DFT results

r2SCAN+rVV10 run on Hf26Al5.5Ti2.7O65.8 glass (remark: a learned potential made the glass; this method failed its lab check; its conductivities tend to be low) finished: vibrational thermal conductivity at 100 K in the Allen–Feldman model = 0.390 W/(m K), vibrational thermal conductivity at 150 K in the Allen–Feldman model = 0.553 W/(m K), vibrational thermal conductivity at 200 K in the Allen–Feldman model = 0.681 W/(m K), vibrational thermal conductivity at 250 K in the Allen–Feldman model = 0.776 W/(m K), vibrational thermal conductivity at 400 K in the Allen–Feldman model = 0.933 W/(m K), vibrational thermal conductivity at 500 K in the Allen–Feldman model = 0.983 W/(m K)
r2SCAN+rVV10 run on Al35.8Si3.5O60.7 glass (remark: a learned potential made the glass; this method failed its lab check; its conductivities tend to be low) finished: vibrational thermal conductivity at 100 K in the Allen–Feldman model = 0.561 W/(m K), vibrational thermal conductivity at 150 K in the Allen–Feldman model = 0.906 W/(m K), vibrational thermal conductivity at 200 K in the Allen–Feldman model = 1.17 W/(m K), vibrational thermal conductivity at 250 K in the Allen–Feldman model = 1.38 W/(m K), vibrational thermal conductivity at 400 K in the Allen–Feldman model = 1.71 W/(m K), vibrational thermal conductivity at 500 K in the Allen–Feldman model = 1.82 W/(m K)
r2SCAN+rVV10 run on Hf34.7Zr3.4O33.4N28.5 glass (remark: a learned potential made the glass; this method failed its lab check; its conductivities tend to be low) finished: vibrational thermal conductivity at 600 K in the Allen–Feldman model = 0.970 W/(m K)
r2SCAN+rVV10 run on Hf15.2Si12.1Al7.3O65.5 glass (remark: a learned potential made the glass; this method failed its lab check; its conductivities tend to be low) finished: vibrational thermal conductivity at 600 K in the Allen–Feldman model = 0.846 W/(m K)
r2SCAN+rVV10 run on Al21.6Y21.6O40.3N16.4 glass (remark: a learned potential made the glass; this method failed its lab check; its conductivities tend to be low) finished: vibrational thermal conductivity at 600 K in the Allen–Feldman model = 1.05 W/(m K)
r2SCAN+rVV10 run on amorphous Al61Si25Ti14 oxide (remark: a learned potential made the glass; this method failed its lab check; its conductivities tend to be low) finished: vibrational thermal conductivity at 600 K in the Allen–Feldman model = 1.46 W/(m K)
r2SCAN+rVV10 run on GaGeTeSe glass (atomic ratio Ga:Ge:Te:Se = 20:34:30:16) (remark: a learned potential made the glass; this method failed its lab check; its conductivities tend to be low) finished: vibrational thermal conductivity at 100 K in the Allen–Feldman model = 0.168 W/(m K), vibrational thermal conductivity at 150 K in the Allen–Feldman model = 0.179 W/(m K), vibrational thermal conductivity at 200 K in the Allen–Feldman model = 0.184 W/(m K), vibrational thermal conductivity at 250 K in the Allen–Feldman model = 0.186 W/(m K), vibrational thermal conductivity at 400 K in the Allen–Feldman model = 0.189 W/(m K), vibrational thermal conductivity at 500 K in the Allen–Feldman model = 0.189 W/(m K)
r2SCAN+rVV10 run on amorphous Ge17Se50Te33 (remark: a learned potential made the glass; this method failed its lab check; its conductivities tend to be low) finished: vibrational thermal conductivity at 600 K in the Allen–Feldman model = 0.129 W/(m K)
r2SCAN+rVV10 run on amorphous Nb62Ti20Al11Si7 oxide (remark: a learned potential made the glass; this method failed its lab check; its conductivities tend to be low) finished: vibrational thermal conductivity at 100 K in the Allen–Feldman model = 0.433 W/(m K), vibrational thermal conductivity at 150 K in the Allen–Feldman model = 0.602 W/(m K), vibrational thermal conductivity at 200 K in the Allen–Feldman model = 0.723 W/(m K), vibrational thermal conductivity at 250 K in the Allen–Feldman model = 0.812 W/(m K), vibrational thermal conductivity at 400 K in the Allen–Feldman model = 0.965 W/(m K), vibrational thermal conductivity at 500 K in the Allen–Feldman model = 1.02 W/(m K)
r2SCAN+rVV10 run on GaGeTeSe glass (atomic ratio Ga:Ge:Te:Se = 28:29:26:17) (remark: a learned potential made the glass; this method failed its lab check; its conductivities tend to be low) finished: vibrational thermal conductivity at 100 K in the Allen–Feldman model = 0.180 W/(m K), vibrational thermal conductivity at 150 K in the Allen–Feldman model = 0.194 W/(m K), vibrational thermal conductivity at 200 K in the Allen–Feldman model = 0.199 W/(m K), vibrational thermal conductivity at 250 K in the Allen–Feldman model = 0.202 W/(m K), vibrational thermal conductivity at 400 K in the Allen–Feldman model = 0.205 W/(m K), vibrational thermal conductivity at 500 K in the Allen–Feldman model = 0.206 W/(m K)
r2SCAN+rVV10 run on amorphous Si62P30Y8 oxide (remark: a learned potential made the glass; this method failed its lab check; its conductivities tend to be low) finished: vibrational thermal conductivity at 600 K in the Allen–Feldman model = 0.904 W/(m K)
r2SCAN+rVV10 run on GeTeS glass (atomic ratio Ge:Te:S = 8:60:32) (remark: a learned potential made the glass; this method failed its lab check; its conductivities tend to be low) finished: vibrational thermal conductivity at 600 K in the Allen–Feldman model = 0.138 W/(m K)
r2SCAN+rVV10 run on In25.6Ga14.4O60 glass (remark: a learned potential made the glass; this method failed its lab check; its conductivities tend to be low) finished: vibrational thermal conductivity at 600 K in the Allen–Feldman model = 0.910 W/(m K)
r2SCAN+rVV10 run on Hf23Al12.4O64.6 glass (remark: a learned potential made the glass; this method failed its lab check; its conductivities tend to be low) finished: vibrational thermal conductivity at 600 K in the Allen–Feldman model = 1.01 W/(m K)
r2SCAN+rVV10 run on GeSbTeSe glass (atomic ratio Ge:Sb:Te:Se = 10:25:10:55) (remark: a learned potential made the glass; this method failed its lab check; its conductivities tend to be low) finished: vibrational thermal conductivity at 100 K in the Allen–Feldman model = 0.134 W/(m K), vibrational thermal conductivity at 150 K in the Allen–Feldman model = 0.141 W/(m K), vibrational thermal conductivity at 200 K in the Allen–Feldman model = 0.145 W/(m K), vibrational thermal conductivity at 250 K in the Allen–Feldman model = 0.146 W/(m K), vibrational thermal conductivity at 400 K in the Allen–Feldman model = 0.148 W/(m K), vibrational thermal conductivity at 500 K in the Allen–Feldman model = 0.148 W/(m K)
r2SCAN+rVV10 run on Ta20.6Ga11.1O68.3 glass (remark: a learned potential made the glass; this method failed its lab check; its conductivities tend to be low) finished: vibrational thermal conductivity at 600 K in the Allen–Feldman model = 0.752 W/(m K)
r2SCAN+rVV10 run on GeSb4Te7 glass (remark: a learned potential made the glass; this method failed its lab check; its conductivities tend to be low) finished: vibrational thermal conductivity at 600 K in the Allen–Feldman model = 0.155 W/(m K)
r2SCAN+rVV10 run on amorphous Zn62In20Ga13Sn5 oxide (remark: a learned potential made the glass; this method failed its lab check; its conductivities tend to be low) finished: vibrational thermal conductivity at 100 K in the Allen–Feldman model = 0.462 W/(m K), vibrational thermal conductivity at 150 K in the Allen–Feldman model = 0.593 W/(m K), vibrational thermal conductivity at 200 K in the Allen–Feldman model = 0.681 W/(m K), vibrational thermal conductivity at 250 K in the Allen–Feldman model = 0.740 W/(m K), vibrational thermal conductivity at 400 K in the Allen–Feldman model = 0.829 W/(m K), vibrational thermal conductivity at 500 K in the Allen–Feldman model = 0.855 W/(m K)
r2SCAN+rVV10 run on Hf26.3Ti7O66.7 glass (remark: a learned potential made the glass; this method failed its lab check; its conductivities tend to be low) finished: vibrational thermal conductivity at 600 K in the Allen–Feldman model = 1.02 W/(m K)
r2SCAN+rVV10 run on SiC0.156N0.406 glass (2.445 g/cm3) (remark: a learned potential made the glass; this method failed its lab check; its conductivities tend to be low) finished: vibrational thermal conductivity at 100 K in the Allen–Feldman model = 0.427 W/(m K), vibrational thermal conductivity at 150 K in the Allen–Feldman model = 0.619 W/(m K), vibrational thermal conductivity at 200 K in the Allen–Feldman model = 0.744 W/(m K), vibrational thermal conductivity at 250 K in the Allen–Feldman model = 0.825 W/(m K), vibrational thermal conductivity at 400 K in the Allen–Feldman model = 0.945 W/(m K), vibrational thermal conductivity at 500 K in the Allen–Feldman model = 0.980 W/(m K)
r2SCAN+rVV10 run on amorphous Ta74Zr26 oxide (remark: a learned potential made the glass; this method failed its lab check; its conductivities tend to be low) finished: vibrational thermal conductivity at 100 K in the Allen–Feldman model = 0.389 W/(m K), vibrational thermal conductivity at 150 K in the Allen–Feldman model = 0.530 W/(m K), vibrational thermal conductivity at 200 K in the Allen–Feldman model = 0.633 W/(m K), vibrational thermal conductivity at 250 K in the Allen–Feldman model = 0.709 W/(m K), vibrational thermal conductivity at 400 K in the Allen–Feldman model = 0.839 W/(m K), vibrational thermal conductivity at 500 K in the Allen–Feldman model = 0.881 W/(m K)
r2SCAN+rVV10 run on Si39.3O24.9N35.8 glass (remark: a learned potential made the glass; this method failed its lab check; its conductivities tend to be low) finished: vibrational thermal conductivity at 600 K in the Allen–Feldman model = 1.51 W/(m K)
r2SCAN+rVV10 run on Hf27.7Zr3.4La2.7O66.2 glass (remark: a learned potential made the glass; this method failed its lab check; its conductivities tend to be low) finished: vibrational thermal conductivity at 100 K in the Allen–Feldman model = 0.420 W/(m K), vibrational thermal conductivity at 150 K in the Allen–Feldman model = 0.582 W/(m K), vibrational thermal conductivity at 200 K in the Allen–Feldman model = 0.704 W/(m K), vibrational thermal conductivity at 250 K in the Allen–Feldman model = 0.793 W/(m K), vibrational thermal conductivity at 400 K in the Allen–Feldman model = 0.934 W/(m K), vibrational thermal conductivity at 500 K in the Allen–Feldman model = 0.978 W/(m K)
r2SCAN+rVV10 run on GaSbSe glass (atomic ratio Ga:Sb:Se = 24:9:67) (remark: a learned potential made the glass; this method failed its lab check; its conductivities tend to be low) finished: vibrational thermal conductivity at 600 K in the Allen–Feldman model = 0.172 W/(m K)
r2SCAN+rVV10 run on amorphous Ge27As22Se51 (remark: a learned potential made the glass; this method failed its lab check; its conductivities tend to be low) finished: vibrational thermal conductivity at 600 K in the Allen–Feldman model = 0.168 W/(m K)
r2SCAN+rVV10 run on amorphous Si66Al34 oxynitride with 65% N (remark: a learned potential made the glass; this method failed its lab check; its conductivities tend to be low) finished: vibrational thermal conductivity at 100 K in the Allen–Feldman model = 0.500 W/(m K), vibrational thermal conductivity at 150 K in the Allen–Feldman model = 0.803 W/(m K), vibrational thermal conductivity at 200 K in the Allen–Feldman model = 1.04 W/(m K), vibrational thermal conductivity at 250 K in the Allen–Feldman model = 1.21 W/(m K), vibrational thermal conductivity at 400 K in the Allen–Feldman model = 1.52 W/(m K), vibrational thermal conductivity at 500 K in the Allen–Feldman model = 1.62 W/(m K)
r2SCAN+rVV10 run on Ga23.6Si9.3In3.1Zn2.7O61.3 glass (remark: a learned potential made the glass; this method failed its lab check; its conductivities tend to be low) finished: vibrational thermal conductivity at 600 K in the Allen–Feldman model = 0.797 W/(m K)
r2SCAN+rVV10 run on amorphous Ge25Si6Te41Se28 (remark: a learned potential made the glass; this method failed its lab check; its conductivities tend to be low) finished: vibrational thermal conductivity at 600 K in the Allen–Feldman model = 0.127 W/(m K)
r2SCAN+rVV10 run on amorphous Ge13Se87 (remark: a learned potential made the glass; this method failed its lab check; its conductivities tend to be low) finished: vibrational thermal conductivity at 600 K in the Allen–Feldman model = 0.128 W/(m K)
r2SCAN+rVV10 run on Si31Zr2.3O66.7 glass (remark: a learned potential made the glass; this method failed its lab check; its conductivities tend to be low) finished: vibrational thermal conductivity at 100 K in the Allen–Feldman model = 0.446 W/(m K), vibrational thermal conductivity at 150 K in the Allen–Feldman model = 0.612 W/(m K), vibrational thermal conductivity at 200 K in the Allen–Feldman model = 0.727 W/(m K), vibrational thermal conductivity at 250 K in the Allen–Feldman model = 0.811 W/(m K), vibrational thermal conductivity at 400 K in the Allen–Feldman model = 0.961 W/(m K), vibrational thermal conductivity at 500 K in the Allen–Feldman model = 1.02 W/(m K)
r2SCAN+rVV10 run on GeSbTe glass (atomic ratio Ge:Sb:Te = 28:9:63) (remark: a learned potential made the glass; this method failed its lab check; its conductivities tend to be low) finished: vibrational thermal conductivity at 600 K in the Allen–Feldman model = 0.144 W/(m K)
r2SCAN+rVV10 run on Ta26.9Pb3O70.1 glass (remark: a learned potential made the glass; this method failed its lab check; its conductivities tend to be low) finished: vibrational thermal conductivity at 100 K in the Allen–Feldman model = 0.328 W/(m K), vibrational thermal conductivity at 150 K in the Allen–Feldman model = 0.438 W/(m K), vibrational thermal conductivity at 200 K in the Allen–Feldman model = 0.516 W/(m K), vibrational thermal conductivity at 250 K in the Allen–Feldman model = 0.574 W/(m K), vibrational thermal conductivity at 400 K in the Allen–Feldman model = 0.673 W/(m K), vibrational thermal conductivity at 500 K in the Allen–Feldman model = 0.706 W/(m K)